formula & method & remark & vibrational thermal conductivity at 300 K [W/(m K)] \\
\hline
a-Fe–Co–Nb–Ag–B (74.8 at.% Fe, 5 at.% Co, 2 at.% Nb, 0.2 at.% Ag and 18 at.% B) & r²SCAN & a learned potential made the glass; this method failed its lab check & 0.92 \\
amorphous Ni71Nb29 & r²SCAN & a learned potential made the glass; some cells are partly ordered; this method failed its lab check & 0.85 \\
a-Co–Ni–B (38 at.% Co, 32 at.% Ni and 30 at.% B) & r²SCAN & a learned potential made the glass; this method failed its lab check & 0.90 \\
a-Co–Cr–Hf (65 at.% Co, 23 at.% Cr and 12 at.% Hf) & r²SCAN & a learned potential made the glass; this method failed its lab check & 0.71 \\
a-Fe–Co–Ni–P (62 at.% Fe, 14 at.% Co, 7 at.% Ni and 17 at.% P) & r²SCAN & a learned potential made the glass; some cells are partly ordered; this method failed its lab check & 0.91 \\
a-Fe–Zr–Co–Cu–Si–B (74 at.% Fe, 2 at.% Zr, 1 at.% Co, 1 at.% Cu, 13 at.% Si and 9 at.% B) & r²SCAN & a learned potential made the glass; this method failed its lab check & 0.89 \\
a-Fe–Si–B (77 at.% Fe, 7 at.% Si and 16 at.% B) & r²SCAN & a learned potential made the glass; this method failed its lab check & 0.90 \\
amorphous Co45Fe29B26 & r²SCAN & a learned potential made the glass; this method failed its lab check & 0.91 \\
a-Fe–Y–Si (61 at.% Fe, 21 at.% Y and 18 at.% Si) & r²SCAN & a learned potential made the glass; this method failed its lab check & 0.59 \\
a-Co–Y–Al–B (68 at.% Co, 19 at.% Y, 7 at.% Al and 6 at.% B) & r²SCAN & a learned potential made the glass; this method failed its lab check & 0.63 \\
melt-quenched amorphous Co–B–P (57 at.% Co, 34 at.% B and 9 at.% P) & r²SCAN & a learned potential made the glass; this method failed its lab check & 0.82 \\
amorphous Fe52P22Co18B8 & r²SCAN & a learned potential made the glass; this method failed its lab check & 0.79 \\
a-Ni–B (83 at.% Ni and 17 at.% B) & r²SCAN & a learned potential made the glass; this method failed its lab check & 0.99 \\
a-Fe–Ta–P (64 at.% Fe, 16 at.% Ta and 20 at.% P) & r²SCAN & a learned potential made the glass; this method failed its lab check & 0.59 \\
a-Fe–Co–Ta–B (64 at.% Fe, 18 at.% Co, 8 at.% Ta and 10 at.% B) & r²SCAN & a learned potential made the glass; this method failed its lab check & 0.77 \\
a-Co–Fe–Hf (74 at.% Co, 15 at.% Fe and 11 at.% Hf) & r²SCAN & a learned potential made the glass; this method failed its lab check & 0.74 \\